First-principles data

At the LDA level, an ultrathin sheet of orthorhombic FeCoPI in Pmm2 (1-layer slab) (remark: doubtful: it includes the strain energy of another functional's geometry) shows a formation energy per atom of -0.08 eV per atom.
At the r2SCAN+D3(BJ)-ATM level, a neutral Sb monovacancy (next to 1 Ga and 3 In) in monoclinic In4GaAs3Sb2 in Cm (30-atom supercell, referenced to the pure elements) (remark: doubtful: it includes the strain energy of another functional's geometry) shows an energy of formation of 2.13 eV.
At the HSE06 level, the (100) surface of Mn2Ga5 in P4/mbm (8.7 Å film) shows an electron work function of 4.06 eV.
According to PBEsol, neutral interstitial Pd in monoclinic LaPd8Cu4 in C2/m (26-atom supercell, referenced to the pure elements) has an energy of formation of 2.30 eV.
At the HSEsol level, the (11-20) surface of Ba2SeTe in R-3m (19.0 Å film) shows an ionization potential of 4.44 eV.
According to ωB97X, orthorhombic FrTl2F7 in Cmmm has a calculated largest energy gap near the Fermi level of 8.653 eV and a calculated ε(lowest unoccupied) − ε(highest occupied) of 8.653 eV.
At the r2SCAN+SOC level, a Re-on-Si substitution in C54 TiSi2 (1-in-24 replacement) (remark: doubtful: it includes the strain energy of another functional's geometry) shows a substitutional energy of 1.59 eV.
According to r²SCAN, hexagonal Ti3Nb3Ge2Si in P-62m has a density of states within about 0.2 eV of the Fermi energy of 0.713 states/eV per atom.
At the LDA level, the (100) surface plane of tetragonal RhPd2Cu5 in I4/mmm (9.5 Å thick film) shows an electron work function of 5.22 eV.
According to PBEsol, the (010) surface plane of orthorhombic Ag2GeS2Te in Imm2 (5.9 Å thick film) has an ionization potential of 5.05 eV.
At the SOGGA level, a slab model of the (100) surface of BaZn2Sb2 (thickness t ≈ 13 Å (ordered-cell indices)) shows an electron work function of 3.67 eV.
At the BEEF-vdW level, the (11-20) surface of Zr2NiAsP in P63/mmc (5.7 Å film) shows a density of states within about 0.2 eV of the Fermi energy of 0.651 states/eV per atom.
At the r²SCAN level, a La-on-Sr substitution (site 1 of 2) in triclinic Sr2CrN3 in P-1 (1-in-12 replacement) (remark: doubtful) shows a substitutional energy of -0.53 eV.
According to HSE06, the (001) surface plane of orthorhombic NbAu2 in Cmcm (7.2 Å thick film) (remark: doubtful: it includes the strain energy of another functional's geometry) has a surface energy σ of 1.21 J m-2.
At the GAM level, the (100) surface plane of triclinic CsHIF7 in P-1 (10.2 Å thick film) (remark: doubtful: it includes the strain energy of another functional's geometry) shows a surface energy σ of 0.15 J m-2.
At the r²SCAN level, Ti3Ir2NiInAl2 in Amm2 shows a length of lattice vector a of 3.045 Å, a b-axis lattice constant of 12.51 Å, a unit cell dimension c of 7.230 Å, a D_calc of 9.113 g cm⁻³, a mean NN distance of 2.529 Å and a minimum atomic pair distance r_min of 2.396 Å.